First-principles data

Cl on O's site in amorphous InGaZnO4 of low density (5.53 g/cm³), at an O site originally bonded to Zn at 2.07 Å, In at 2.09 Å, In at 2.15 Å, Zn at 2.17 Å by HSE06 (relaxed in HSE06) (remark: a learned potential made the glass; not checked against measurements; one site in one model) -> (-/+) level's depth below the conduction band minimum -0.36 eV